glassy Ti–Nb–La–O (16.3 at.% Ti, 10.4 at.% Nb, 5.9 at.% La and 67.4 at.% O) / r2SCAN+rVV10 (remark: a learned potential made the glass; this method failed its lab check; its conductivities tend to be low) / thermal conductivity (Allen-Feldman, 300 K) 0.889 W m⁻¹ K⁻¹ / thermal diffusivity coefficient at 300 K 0.376 mm²/s
amorphous La60Ti35Si5 oxide / r2SCAN+rVV10 (remark: a learned potential made the glass; this method failed its lab check; its conductivities tend to be low) / thermal conductivity (Allen-Feldman, 300 K) 0.768 W m⁻¹ K⁻¹ / thermal diffusivity coefficient at 300 K 0.341 mm²/s
amorphous B59P23Al18 oxide / r2SCAN+rVV10 (remark: a learned potential made the glass; this method failed its lab check; its conductivities tend to be low) / thermal conductivity (Allen-Feldman, 300 K) 0.672 W m⁻¹ K⁻¹ / thermal diffusivity coefficient at 300 K 0.382 mm²/s
glassy AsSe (atomic ratio As:Se = 43:57) / r2SCAN+rVV10 (remark: a learned potential made the glass; this method failed its lab check; its conductivities tend to be low) / thermal conductivity (Allen-Feldman, 300 K) 0.155 W m⁻¹ K⁻¹ / thermal diffusivity coefficient at 300 K 0.114 mm²/s
glassy GeTeSe (atomic ratio Ge:Te:Se = 48:12:40) / r2SCAN+rVV10 (remark: a learned potential made the glass; this method failed its lab check; its conductivities tend to be low) / thermal conductivity (Allen-Feldman, 300 K) 0.188 W m⁻¹ K⁻¹ / thermal diffusivity coefficient at 300 K 0.132 mm²/s
amorphous Ti61Bi39 oxide / r2SCAN+rVV10 (remark: a learned potential made the glass; this method failed its lab check; its conductivities tend to be low) / thermal conductivity (Allen-Feldman, 300 K) 0.812 W m⁻¹ K⁻¹ / thermal diffusivity coefficient at 300 K 0.338 mm²/s
glassy Si:H (51 at.% Si and 49 at.% H, ρ = 1.983 g/cm³) / r2SCAN+rVV10 (remark: a learned potential made the glass; this method failed its lab check; its conductivities tend to be low) / thermal conductivity (Allen-Feldman, 300 K) 0.547 W m⁻¹ K⁻¹ / thermal diffusivity coefficient at 300 K 0.288 mm²/s
glassy GeSbSe (atomic ratio Ge:Sb:Se = 35:14:51) / r2SCAN+rVV10 (remark: a learned potential made the glass; this method failed its lab check; its conductivities tend to be low) / thermal conductivity (Allen-Feldman, 300 K) 0.175 W m⁻¹ K⁻¹ / thermal diffusivity coefficient at 300 K 0.125 mm²/s
glassy In–Ga–O (26 at.% In, 14 at.% Ga and 60 at.% O) / r2SCAN+rVV10 (remark: a learned potential made the glass; this method failed its lab check; its conductivities tend to be low) / thermal conductivity (Allen-Feldman, 300 K) 0.785 W m⁻¹ K⁻¹ / thermal diffusivity coefficient at 300 K 0.311 mm²/s
amorphous Si48N47H5 at 2.860 g/cm³ / r2SCAN+rVV10 (remark: a learned potential made the glass; this method failed its lab check; its conductivities tend to be low) / thermal conductivity (Allen-Feldman, 300 K) 1.22 W m⁻¹ K⁻¹ / thermal diffusivity coefficient at 300 K 0.600 mm²/s
amorphous Ge39Se61 / r2SCAN+rVV10 (remark: a learned potential made the glass; this method failed its lab check; its conductivities tend to be low) / thermal conductivity (Allen-Feldman, 300 K) 0.176 W m⁻¹ K⁻¹ / thermal diffusivity coefficient at 300 K 0.128 mm²/s
glassy Ta–Ti–W–O (13.7 at.% Ta, 7.4 at.% Ti, 7.4 at.% W and 71.4 at.% O) / r2SCAN+rVV10 (remark: a learned potential made the glass; this method failed its lab check; its conductivities tend to be low) / thermal conductivity (Allen-Feldman, 300 K) 0.652 W m⁻¹ K⁻¹ / thermal diffusivity coefficient at 300 K 0.307 mm²/s
glassy Si–Mg–Al–O (23.9 at.% Si, 10.8 at.% Mg, 2.6 at.% Al and 62.6 at.% O) / r2SCAN+rVV10 (remark: a learned potential made the glass; this method failed its lab check; its conductivities tend to be low) / thermal conductivity (Allen-Feldman, 300 K) 0.999 W m⁻¹ K⁻¹ / thermal diffusivity coefficient at 300 K 0.497 mm²/s
amorphous Ge23Sb23Se29Te25 / r2SCAN+rVV10 (remark: a learned potential made the glass; this method failed its lab check; its conductivities tend to be low) / thermal conductivity (Allen-Feldman, 300 K) 0.153 W m⁻¹ K⁻¹ / thermal diffusivity coefficient at 300 K 0.119 mm²/s
glassy Al–Si–O (19 at.% Al, 17.5 at.% Si and 63.5 at.% O) / r2SCAN+rVV10 (remark: a learned potential made the glass; this method failed its lab check; its conductivities tend to be low) / thermal conductivity (Allen-Feldman, 300 K) 1.05 W m⁻¹ K⁻¹ / thermal diffusivity coefficient at 300 K 0.522 mm²/s
amorphous Si79Ca21 oxynitride with 18% N / r2SCAN+rVV10 (remark: a learned potential made the glass; this method failed its lab check; its conductivities tend to be low) / thermal conductivity (Allen-Feldman, 300 K) 0.853 W m⁻¹ K⁻¹ / thermal diffusivity coefficient at 300 K 0.461 mm²/s
glassy Ti–Ta–Ba–O (14.9 at.% Ti, 12.6 at.% Ta, 5.6 at.% Ba and 66.9 at.% O) / r2SCAN+rVV10 (remark: a learned potential made the glass; this method failed its lab check; its conductivities tend to be low) / thermal conductivity (Allen-Feldman, 300 K) 0.702 W m⁻¹ K⁻¹ / thermal diffusivity coefficient at 300 K 0.312 mm²/s
glassy Zn–Ge–O (35.7 at.% Zn, 9.5 at.% Ge and 54.8 at.% O) / r2SCAN+rVV10 (remark: a learned potential made the glass; this method failed its lab check; its conductivities tend to be low) / thermal conductivity (Allen-Feldman, 300 K) 0.716 W m⁻¹ K⁻¹ / thermal diffusivity coefficient at 300 K 0.275 mm²/s
amorphous As35Sb31Se21Te13 / r2SCAN+rVV10 (remark: a learned potential made the glass; this method failed its lab check; its conductivities tend to be low) / thermal conductivity (Allen-Feldman, 300 K) 0.153 W m⁻¹ K⁻¹ / thermal diffusivity coefficient at 300 K 0.116 mm²/s
glassy BC:H (35 at.% B, 56 at.% C and 9 at.% H, ρ = 2.450 g/cm³) / r2SCAN+rVV10 (remark: a learned potential made the glass; this method failed its lab check; its conductivities tend to be low) / thermal conductivity (Allen-Feldman, 300 K) 1.73 W m⁻¹ K⁻¹ / thermal diffusivity coefficient at 300 K 0.774 mm²/s
glassy BN:H (51 at.% B, 21 at.% N and 28 at.% H, ρ = 2.017 g/cm³) / r2SCAN+rVV10 (remark: a learned potential made the glass; this method failed its lab check; its conductivities tend to be low) / thermal conductivity (Allen-Feldman, 300 K) 1.11 W m⁻¹ K⁻¹ / thermal diffusivity coefficient at 300 K 0.516 mm²/s
glassy GeSiTeS (atomic ratio Ge:Si:Te:S = 44:13:13:30) / r2SCAN+rVV10 (remark: a learned potential made the glass; this method failed its lab check; its conductivities tend to be low) / thermal conductivity (Allen-Feldman, 300 K) 0.221 W m⁻¹ K⁻¹ / thermal diffusivity coefficient at 300 K 0.154 mm²/s
glassy Hf–Y–La–O (26.4 at.% Hf, 6.2 at.% Y, 2.1 at.% La and 65.3 at.% O) / r2SCAN+rVV10 (remark: a learned potential made the glass; this method failed its lab check; its conductivities tend to be low) / thermal conductivity (Allen-Feldman, 300 K) 0.855 W m⁻¹ K⁻¹ / thermal diffusivity coefficient at 300 K 0.338 mm²/s
glassy La–Zr–O–N (22.6 at.% La, 15 at.% Zr, 59.3 at.% O and 3.1 at.% N) / r2SCAN+rVV10 (remark: a learned potential made the glass; this method failed its lab check; its conductivities tend to be low) / thermal conductivity (Allen-Feldman, 300 K) 0.764 W m⁻¹ K⁻¹ / thermal diffusivity coefficient at 300 K 0.349 mm²/s
glassy Hf–Al–O–N (21.6 at.% Hf, 16.3 at.% Al, 50.9 at.% O and 11.2 at.% N) / r2SCAN+rVV10 (remark: a learned potential made the glass; this method failed its lab check; its conductivities tend to be low) / thermal conductivity (Allen-Feldman, 300 K) 0.810 W m⁻¹ K⁻¹ / thermal diffusivity coefficient at 300 K 0.328 mm²/s
amorphous Ge19As17Se64 / r2SCAN+rVV10 (remark: a learned potential made the glass; this method failed its lab check; its conductivities tend to be low) / thermal conductivity (Allen-Feldman, 300 K) 0.137 W m⁻¹ K⁻¹ / thermal diffusivity coefficient at 300 K 0.108 mm²/s
amorphous Si58Al30Zr12 oxide / r2SCAN+rVV10 (remark: a learned potential made the glass; this method failed its lab check; its conductivities tend to be low) / thermal conductivity (Allen-Feldman, 300 K) 0.808 W m⁻¹ K⁻¹ / thermal diffusivity coefficient at 300 K 0.444 mm²/s
glassy Al–Lu–Si–O–N (25 at.% Al, 14.7 at.% Lu, 4.9 at.% Si, 27.7 at.% O and 27.7 at.% N) / r2SCAN+rVV10 (remark: a learned potential made the glass; this method failed its lab check; its conductivities tend to be low) / thermal conductivity (Allen-Feldman, 300 K) 0.808 W m⁻¹ K⁻¹ / thermal diffusivity coefficient at 300 K 0.353 mm²/s
amorphous LiTaO3 / r2SCAN+rVV10 (remark: a learned potential made the glass; this method failed its lab check; its conductivities tend to be low) / thermal conductivity (Allen-Feldman, 300 K) 0.723 W m⁻¹ K⁻¹ / thermal diffusivity coefficient at 300 K 0.288 mm²/s
glassy SbTe (atomic ratio Sb:Te = 35:65) / r2SCAN+rVV10 (remark: a learned potential made the glass; this method failed its lab check; its conductivities tend to be low) / thermal conductivity (Allen-Feldman, 300 K) 0.164 W m⁻¹ K⁻¹ / thermal diffusivity coefficient at 300 K 0.142 mm²/s
amorphous Zn74Hf15Sn11 oxide / r2SCAN+rVV10 (remark: a learned potential made the glass; this method failed its lab check; its conductivities tend to be low) / thermal conductivity (Allen-Feldman, 300 K) 0.806 W m⁻¹ K⁻¹ / thermal diffusivity coefficient at 300 K 0.296 mm²/s
glassy Ti–Nb–La–O (20.3 at.% Ti, 7.9 at.% Nb, 4.6 at.% La and 67.2 at.% O) / r2SCAN+rVV10 (remark: a learned potential made the glass; this method failed its lab check; its conductivities tend to be low) / thermal conductivity (Allen-Feldman, 300 K) 0.979 W m⁻¹ K⁻¹ / thermal diffusivity coefficient at 300 K 0.395 mm²/s